First-principles data

With r2SCAN+rVV10, we obtain for a surface Mo atom (bonded to 10 Mo, and to O of the adsorbate; 1.2 Å below the adsorbate-free surface's top heavy atom) beside reacted 2,2,6,6-tetramethyl-3,5-heptanedione (enol) (split into C11H19O2 (on Mo) and H (on O)) on Mo(110) with one threefold-site O atom per two top-layer Mo atoms (2×1 periodicity) (surface concentration Γ = 0.55 nm⁻²) (remark: other products may be lower) a minimum Mo–Mo bond length of 2.58 Å, a longest Mo–Mo bond length of 3.27 Å and a r(Mo_surf–O_ads) of 2.27 Å.